Calculated properties

gas-phase reaction Ag(mmp) → Ag + mmp, mmp: 1-methoxy-2-methyl-2-propoxo by ωB97M-V//PBE0-D3(BJ) (remark: not checked against measurements) → bond dissociation enthalpy at 298 K 216.0 kJ/mol, Gibbs energy of reaction at 298 K and 1 bar 177 kJ/mol, Gibbs energy of reaction at 500 K and 1 bar 150 kJ/mol, Gibbs energy of reaction at 700 K and 1 bar 122 kJ/mol
gas-phase reaction Fe(CO)4(PEt3) → Fe(CO)3(PEt3) + CO by PBE0-D3(BJ) (remark: this method missed its lab check; the functionals disagree widely; a ground state's spin is unsure) → bond dissociation enthalpy at 298 K 179.4 kJ/mol, reaction entropy at 298 K and 1 bar 206 J/(mol K)
gas-phase reaction GaMe2(NHMe) → GaMe2 + NHMe by ωB97M-V//PBE0-D3(BJ) (remark: not checked against measurements) → bond dissociation enthalpy at 298 K 357.8 kJ/mol, Gibbs energy of reaction at 298 K and 1 bar 306 kJ/mol, Gibbs energy of reaction at 500 K and 1 bar 270 kJ/mol, Gibbs energy of reaction at 700 K and 1 bar 235 kJ/mol
gas-phase reaction TaCl4(NSi2H6) → TaCl4 + NSi2H6, NSi2H6: disilylamido by CCSD(T)//PBE0-D3(BJ) (remark: not checked against measurements) → bond dissociation enthalpy at 298 K 384.3 kJ/mol
gas-phase reaction RhI2 → RhI + I by ωB97M-V//PBE0-D3(BJ) in PySCF (remark: not checked against measurements; a ground state's spin is unsure; spin-orbit coupling is treated only roughly) → bond dissociation enthalpy at 298 K 159.1 kJ/mol
the gas-phase reaction Os(PF3)5 → Os(PF3)4 + PF3 by CCSD(T)//PBE0-D3(BJ) → bond dissociation enthalpy at 298 K 206.7 kJ/mol
gas-phase reaction GaHMe2 → GaHMe + Me by ωB97M-V//PBE0-D3(BJ) (remark: not checked against measurements) → bond dissociation enthalpy at 298 K 317.1 kJ/mol, Gibbs energy of reaction at 298 K and 1 bar 271 kJ/mol, Gibbs energy of reaction at 500 K and 1 bar 238 kJ/mol, Gibbs energy of reaction at 700 K and 1 bar 206 kJ/mol
gas-phase reaction Hf(tBu)4 → Hf(tBu)3 + tBu by ωB97M(2)//PBE0-D3(BJ) (remark: not checked against measurements; the functionals disagree widely) → bond dissociation enthalpy at 298 K 303.6 kJ/mol
gas-phase reaction Al(NMe2)(OiPr)2 → Al(OiPr)2 + NMe2 by PBE0-D3(BJ) (remark: not checked against measurements) → bond dissociation enthalpy at 298 K 365.6 kJ/mol, reaction entropy at 298 K and 1 bar 195 J/(mol K)
gas-phase reaction AsH2(NCO) → AsH2 + NCO by ωB97M-V//PBE0-D3(BJ) (remark: not checked against measurements) → bond dissociation enthalpy at 298 K 305.7 kJ/mol, Gibbs energy of reaction at 298 K and 1 bar 262 kJ/mol, Gibbs energy of reaction at 500 K and 1 bar 230 kJ/mol, Gibbs energy of reaction at 700 K and 1 bar 199 kJ/mol
gas-phase reaction W(PF3)3 → W(PF3)2 + PF3 by ωB97M(2)//PBE0-D3(BJ) (remark: this method missed its lab check) → bond dissociation enthalpy at 298 K 290.6 kJ/mol
gas-phase reaction ZrCpH3 → ZrCpH2 + H by PBE0-D3(BJ) (remark: not checked against measurements) → bond dissociation enthalpy at 298 K 293.9 kJ/mol, reaction entropy at 298 K and 1 bar 110 J/(mol K)